DFT results

an extra Ru atom in borosilicate glass with four B to 15 Si, mean over cells' lowest sites | PBEsol on r2SCAN geometries (remark: not checked against measurements; the glass is a bond-switching model; this method may prefer other sites; inside a band) | transition level above valence band (+3/+2): -0.45 eV
NTi, titanium-vacancy-assisted migration of titanium-site copper, path: the lowest for long-range travel | RPBE (remark: not checked against measurements) | migration barrier: 2.62 eV
isolated Mg⁰–Cs⁰ atom pair, unrestricted formalism, lowest electronic state obtained | scalar-relativistic Hartree-Fock (remark: unlike r2SCAN's) | net number of unpaired spins (0.45 Å apart): 5 | net number of unpaired spins (0.5 Å apart): 5 | net number of unpaired spins (0.8 Å apart): 3 | net number of unpaired spins (1 Å apart): 3 | net number of unpaired spins (1.1 Å apart): 3 | net number of unpaired spins (1.2 Å apart): 3
InP, vacant indium site, net spin moment: 1 μB for charge 0, 2 μB for charge -1, metastable defect configuration for charge 0 | DD-r2SCAN (remark: the same atoms are lower as another defect; may be a broken-symmetry spin state; the spin is unsure; such values missed their lab check) | effective phonon energy (charge 0, along the 0/-1 configuration coordinate): 11 meV | relaxation energy (charge -1, from the geometry of charge 0): 0.32 eV | Huang Rhys factor (charge -1, from the geometry of charge 0): 25 | effective phonon energy (charge -1, along the 0/-1 configuration coordinate): 12 meV | emission width at 0 K (electron capture at charge 0): 0.11 eV
atomic N adsorbed on bare NiAl(110), coverage 1.08 per nm² | r2SCAN+rVV10 (remark: a bond of the surface opens) | shortest bond from adsorbate N to surface Al: 1.94 Å | shortest bond from adsorbate N to surface Ni: 1.86 Å
amorphous SiO₂ film surface with an areal OH density of 4.1/nm², reaction O-H* + Hf(OtBu)4 → O-Hf(OtBu)3* + tBuOH (Hf(OtBu)4 = tetrakis(tert-butoxo)hafnium) at a full inhibitor layer of trimethoxy(propyl)silane (bound by Si(nPr)(OMe)3 + H* → SiC5H13O2* + CH4O; 2.8 per nm²), 1.45 nm² periodic slab, gas held at 10 Pa | transition-state theory on r2SCAN+rVV10 (remark: not checked against measurements; from a constrained structure, not a true saddle; one patch of a glass that a learned potential made; the slab has a lower form; with estimated vibrations) | Arrhenius activation energy of the reaction from the adsorbed state (250 °C): 4.56 eV | log10 of the prefactor of the reaction from the adsorbed state in s⁻¹ (250 °C): 8.7 | log10 of the rate constant of the reaction from the adsorbed state in s⁻¹ (250 °C): -35.2 | log10 of the reaction probability per collision (250 °C): -48.6
rutile F₂Mg (P4₂/mnm), tungsten-on-magnesium substitution | HSE06 hybrid DFT | emission width at 300 K (electron capture at charge +2): 0.87 eV
H₂ on fluorinated β-Ga₂O₃(010) (2.9 terminal F and 8.7 bridging F per nm²), adsorbed without dissociation, 0.73/nm² | r2SCAN+rVV10 (remark: the surface is metastable, as it has a lower form) | net Bader charge on the adsorbate: 0.06 e | vacuum level shift on adsorption: -0.18 eV